Computed values

clean Mo(110) surface, band of the bend of NH bonded to C and two Mo (mixed with the bend of CH bonded to two C and two Mo; the highest in wavenumber of 3 such; one mode per cell) at the reacting site after the step aniline → NHPh* + H* (aniline dissociates at a bond to H), simulation cell of 1.1 nm² / r2SCAN+rVV10 (remark: the product may have lower forms) / assigned motion's contribution to the vibrational band: 57 %
amorphous In-Ga oxide (In:Ga = 1:1), O atom (bonded to 1 In and 2 Ga; 3.89 Å from the defect) at interstitial H (charge +1; as a hydroxyl; nearest metals Ga at 2.5 Å, In at 2.6 Å, In at 2.9 Å, Ga at 3.1 Å and Ga at 3.2 Å) / LAK on r2SCAN geometries (remark: such values missed their lab check; a learned potential made the glass) / C_Q(¹⁷O): 4.26 MHz
a-InGaZnO4 with OH coverage of 6.9 nm⁻², O atom (in C6H15O3Ti; bonded to C and Ti) of the adsorbed product of the step O-Ti(OiPr)3* + H2O → O-Ti(OH)(OiPr)2* + iPrOH (earlier: Ti(OiPr)4 binds at O-H and loses OiPr as iPrOH), adsorbate coverage of 0.86 per nm² / PBEsol ΔSCF on r2SCAN+rVV10 geometries (remark: its lab check passed, but had no case like this; one small patch, and a learned potential made the glass; the surface is metastable, as it has a lower form; the product may have lower forms) / E_B(O 1s) (adsorbate-free surface E_vac = 0, calibrated to one experimental line): 535.98 eV / O 1s binding energy shift relative to the substrate peak: 1.33 eV
otherwise clean AlSb(110), reaction C2H5* → C2H5(g) (desorption of a radical) at a surface Al atom, a neighbouring Sb bears nothing, 1.61 nm² cell / r2SCAN+rVV10 (remark: not checked against measurements) / energy change on desorption: 1.54 eV
antiferroelectric PbZrO3, C in an interstitial position, Δμ_i = 0 for all elements, relative to the elemental phases / rev-vdW-DF2 with HSE06 band edges (remark: a lower state may be missing; not checked against measurements) / defect formation enthalpy with the Fermi energy at midgap: 2.37 eV / lowest-formation-energy charge state at midgap: 4 e
the reactant complex of the gas-phase insertion Nb(CH3)3Cl2 + SiCl2 → Nb(SiCl3)(CH3)3Cl, singlet / PBE0-D3(BJ)//ωB97X-D3(BJ) (remark: not checked against measurements) / ΔH_298 with respect to the isolated reactants: -30.3 kJ/mol
ferroelectric LiTaO3, Pb-on-Li substitution / r²SCAN / nearest-neighbour Pb–O distance, charge state +3: 2.09 angstrom / magnitude of the Pb displacement from its lattice site for defect charge +3: 0.10 angstrom / nearest-neighbour Pb–O distance, charge state +1: 2.30 angstrom / magnitude of the Pb displacement from its lattice site for defect charge +1: 0.44 angstrom
corundum (Al2O3), Cl-on-O substitution, charge +1, C2 symmetry, atom: the defect's Cl, with 4 Al and 2 O as neighbours / r²SCAN / Einstein frequency along the stiffest axis (all other atoms fixed): 485 cm^-1 / single-atom vibrational frequency along the axis of intermediate stiffness with all other atoms frozen: 414 cm^-1 / Einstein-oscillator wavenumber ν̃_E for one atom vibrating along its axis of smallest force constant in an otherwise rigid lattice: 280 cm^-1
monoclinic HfO2 (space group P21/c), Zr on Hf's site next to interstitial Cu, charge +3, atom: Zr with 7 O at 2.04 to 2.32 Å, part of the defect / r2SCAN ΔSCF (remark: such values missed their lab check, which had only other elements) / Zr 3d core-level binding energy shift relative to substitutional Zr on the Hf site in charge state 0: 0.74 eV / Zr 3d BE shift due to initial-state effects, relative to the Zr-on-Hf defect at q = 0: 0.74 eV / final-state contribution to the Zr 3d core-level shift relative to Zr on the Hf site in charge state 0: 0.00 eV
zinc-blende GaAs (space group F-43m), Ga vacancy neighboring an O-on-As substitution, total magnetization (μB): 2 for q = 0, 1 for q = -1 / r²SCAN (remark: from an extrapolated curve; such barriers missed their lab check, and real ones can be far lower) / electron capture barrier E_b (classical, CCD, initial charge state q = 0): 1.44 eV / Marcus barrier for electron capture in charge state 0: 2.20 eV / classical activation energy for hole capture at charge -1, from the CC diagram: 0.00 eV / Marcus barrier height for hole trapping at the defect with charge -1: 0.01 eV
Os (space group P63/mmc), Fe solute atom at an Os lattice site near the I2 SF on (0001) / r²SCAN / m_Fe at the fault-plane nearest site: 2.79 μB / magnetic moment of Fe far from the fault: 2.54 μB
reaction of HfF4 with SiHCl3 to form Hf(SiCl3)F3 and HF in the gas phase / r2SCAN-D4//ωB97X-D3(BJ) (remark: not checked against measurements; an atom bridges the metal and another atom in the product) / enthalpy change from reactants to products at 298 K: 220.3 kJ/mol
F-terminated bixbyite Y2O3(111) (3.1 F nm⁻²), reaction Y* + F* + Si(CH3)3(OCH3)(g) → Y(OCH3)* + SiF(CH3)3(g) at a top Y atom (originally bonded to 3 O and 3 F), cell area 1.94 nm² / HSE06-D3(BJ)//r2SCAN+rVV10 (remark: not checked against measurements) / ΔE_uptake of the ligand: -0.04 eV
selenium-doped β-Ga2O3 (C2/m) at a doping level of 6.3×10²⁰ cm⁻³ (1.11% of the oxygen sites), periodic neutral doping, site next to 3 Ga atoms (1 tetrahedral), host r2SCAN lattice, without spin-orbit coupling / LAK on r2SCAN geometries (remark: not checked against measurements) / change in energy with doping of the lowest level arising from valence band edge splitting: -0.040 eV / spectral weight (SW) of the lowest of the levels split from the top of the valence band: 72 % / doping shift ΔE_v of the second-lowest-energy component of the split VB edge: 0.136 eV / spectral weight of the second-lowest VBM-derived level: 8 % / energy shift with doping of the third-lowest level split from the valence band edge: 0.682 eV / share of spectral weight in the third-lowest sublevel of the split VBM: 7 %
gas-phase protolysis Pt(CH3)3Cp + PH3 → Pt(CH3)2(PH2)Cp + CH4 / transition-state theory with Eckart tunneling on ωB97M-V//ωB97X-D3(BJ) (remark: this method missed its lab check on rates) / common logarithm of the limiting high-pressure reaction probability per collision at 100 °C: -29.6 / common logarithm of the limiting high-pressure reaction probability per collision at 200 °C: -24.4 / common logarithm of the limiting high-pressure reaction probability per collision at 300 °C: -20.9 / common logarithm of the limiting high-pressure reaction probability per collision at 400 °C: -18.4
Si0.5Ge0.5(100)-(2×1):H (one H bonded to each dimer atom), band of the scissor of CH2 bonded to C and N (mixed with the antisymmetric deformation of CH3 bonded to C; 2 modes per cell) at the reacting site after the step Si-H* + Hf(NEtMe)4 → Si-Hf(NEtMe)3* + HNEtMe, simulation cell of 1.2 nm² / r2SCAN+rVV10 (remark: one random arrangement of the alloy; the product may have lower forms) / assigned motion's contribution to the vibrational band: 48 %
wurtzite GaN (space group P63mc), S-on-N substitution neighboring a Mn-on-Ga substitution, minimum-energy configuration at every charge state / HSE06 (remark: not checked against measurements) / lowest principal value of the force dipole tensor at defect charge q = 0 (positive when it dilates the crystal): 17.4 eV / intermediate eigenvalue of the elastic dipole tensor in charge state 0 (positive for lattice expansion): 20.0 eV / largest principal value of the elastic dipole tensor in charge state 0 (positive for lattice expansion): 20.4 eV
H_i close to the Si(001)–HfO2 boundary, 0.5 Å into the Si from interface 2, the lower (001) face of Si against HfO2, bonded to 1 O at charge +1, bonded to 2 Hf at charge -1, Fermi level at the VBM of Si, against H2 molecules / HISS (remark: one site in one model; its depth differs with its charge; not checked against measurements) / formation energy, charge state +1: -0.93 eV / formation energy, charge state -1: 1.20 eV
Si on Zr's site in amorphous Ru50Zr50, mean over sites / PBEsol on r2SCAN geometries (remark: not checked against measurements; a learned potential made the glass; only 1 site gave a value) / E_f of the substitutional defect relative to bulk Si and bulk Zr: 0.25 eV
Pt (space group Fm-3m), unsupported (111) film with a thickness of 0.68 nm, made, slab of 3 atomic layers, ordered F adlayer (7.5 atoms/nm²) on the top surface / PBEsol / z(F) − z(highest film atom): 1.64 angstrom / d_min(F_ads–Pt): 2.15 angstrom
the reaction CH3CH2OH* → CH3CH2O* + H* on Ru(0001) precovered with 2.5 acac per nm², 1.59 nm² cell, acac: acetylacetonate / r2SCAN+rVV10//rev-vdW-DF2 (remark: the same calculation in rev-vdW-DF2 missed its lab check on clean surfaces' barriers; the barrier may be too high, as the path starts above the reactants' lowest state; any barrier to entering the layer is left out) / transition-state energy referenced to the vapour-phase reactant: -0.07 eV
gaseous Hf(NH2)2(NMe2)2, name: diamidobis(dimethylamido)hafnium / G0W0@ωB97X-D3(BJ)//ωB97X-D3(BJ) (remark: not checked against measurements) / electron binding energy of occupied level 7, numbered downward from the highest with degenerate levels taken together: 12.8 eV / electron binding energy of occupied level 8, numbered downward from the highest with degenerate levels taken together: 12.8 eV / electron binding energy of occupied level 9, numbered downward from the highest with degenerate levels taken together: 13.7 eV / electron binding energy of occupied level 10, numbered downward from the highest with degenerate levels taken together: 14.9 eV / electron binding energy of occupied level 11, numbered downward from the highest with degenerate levels taken together: 15.2 eV / electron binding energy of occupied level 12, numbered downward from the highest with degenerate levels taken together: 15.5 eV
gaseous BH(NH3), name: amminehydridoboron / binary-encounter-Bethe (BEB) theory on G0W0 levels//ωB97X-D3(BJ) (remark: not checked against measurements; a ground state's spin is unsure) / electron-impact ionisation rate coefficient for Maxwellian electrons at kT = 2 eV: 1.6e-15 m³/s / electron-impact ionisation rate coefficient for Maxwellian electrons at kT = 3 eV: 6.3e-15 m³/s / electron-impact ionisation rate coefficient for Maxwellian electrons at kT = 5 eV: 2.3e-14 m³/s / electron-impact ionisation rate coefficient for Maxwellian electrons at kT = 10 eV: 7.3e-14 m³/s
amorphous SiO2 with one OH group per six Si atoms (Si36O75H6 model), reaction Si-OH + H2S → Si-SH + H2O of one molecule with one Si-OH bond, scissile bond 1.61 Å, one site picked for a low-lying TS, Si reaction center bound to 4 O, departing O bound to 1 H and 1 Si at 119° from the scissile bond / PBE0-D3(BJ) on r2SCAN+rVV10 geometries (remark: not checked against measurements; the glass is a bond-switching model) / energy of the pre-reaction complex relative to the gas-phase molecule and the bare glass: -0.49 eV
H interstitial in an amorphous In-Si mixed oxide (In:Si = 14:1 by moles of metal), model 6 (152 atoms/cell) / HSE06 (relaxed in HSE06) + transition-state theory with r2SCAN prefactors (remark: a learned potential made the glass; the activation energy is too high, to judge by measurements on In-Ga-Zn oxides) / log10 of the defect diffusivity in cm²/s, charge +1, 100 °C: -18.8 / log10 of the defect diffusivity in cm²/s, charge +1, 200 °C: -15.0 / log10 of the defect diffusivity in cm²/s, charge +1, 300 °C: -12.6 / log10 of the defect diffusivity in cm²/s, charge +1, 400 °C: -10.9
rock-salt MgO co-substituted on the Mg site by 1 Ga and 1 Li in 16 formula units, lowest-energy arrangement identified, zero stress, space group I4/mmm / r2SCAN+rVV10 (remark: not checked against measurements) / maximum deviation of oxygen from its ideal crystallographic position: 0.12 angstrom
bare Ge(100) p(2×2) surface with tilted dimers, O atom (bonded to 2 O) of intact adsorbed O3, adsorbate coverage of 0.78 per nm² / r2SCAN+rVV10 (remark: at best metastable, as a reacted form is lower) / d_O-O: 1.45 angstrom / vertical offset Δz from the highest non-H atom of the pre-adsorption surface: 1.6 angstrom
slab of Pca2_1 Hf0.5Zr0.5O2(001) in contact on both sides with the Si face of short-circuited CoSi2(001) electrodes, 8 cation planes thick, ordered alloy, fluorite-type CoSi2 strained to fit the film, abrupt single-domain model, polarization counted from cubic fluorite, with 1 O added for each outermost cation at its top interface, polarized toward the top interface / LDA on r2SCAN+rVV10 geometries (remark: not checked against measurements; the electrode is strained by up to 5.1%; an electrode reconstructed) / ΔΦ_Bn (top interface, vs. stoichiometric interface): -0.32 eV
intermediate in the gas-phase ligand metathesis MoHF5 + BH3 → MoH2F4 + BH2F, singlet, containing both reactant and product bonds, off the reaction pathway / PBE0-D3(BJ)//ωB97X-D3(BJ) (remark: not checked against measurements) / ΔH_298 with respect to the isolated reactants: -78.0 kJ/mol
PtAl2 (space group Fm-3m), fluorite-type structure, under a constant hydrostatic pressure of 4 GPa, in tension along [111], other stresses relaxed, stress and strain counted from the hydrostatic state / r²SCAN (remark: past the first instability in r2SCAN) / true stress at 15% tensile strain: 14.6 GPa / true stress at 17.5% tensile strain: 16.1 GPa / true stress at 20% tensile strain: 17.0 GPa / true stress at 22.5% tensile strain: 18.4 GPa / true stress at 25% tensile strain: 19.8 GPa / true stress at 27.5% tensile strain: 20.9 GPa
product complex of the gas-phase protolysis Ir(acac)3 + HI → Ir(acac)2I + Hacac, singlet; Hacac: acetylacetone (enol), acac: acetylacetonate / ωB97X-D3(BJ) / entropy with respect to the infinitely separated reactants (298 K, 1 bar): -130.2 J/(mol K) / Hirshfeld partial charge summed over the first reactant's atoms: 0.16 e
paired Y_Hf and V_O at the 180° DW on (110) in o-Hf0.5Zr0.5O2 (Pca2_1), tetragonal pattern reversed, polar layers in register, cations ordered in planes alternating along c, charge +1, defect at (0, 0, 0) and (0.25, -0.25, 0.25) of the non-polar parent cell, 3-fold O site, one defect per 74 Å² of wall, wall moving with O crossing the cation plane / r2SCAN on r2SCAN+rVV10 geometries (remark: not checked against measurements; depends on the cell's width; a lower path may be missing; an upper bound; uncorrected for its images' field, which can attract the wall) / domain-wall step barrier through the defect, easier direction: 0.204 eV / energy barrier for the domain wall to step through the defect in the harder direction: 1.120 eV / overall barrier to wall passage through the defect, lower-barrier direction: 1.278 eV / ΔE_barrier for the DW to pass the defect, overall, harder direction: 1.278 eV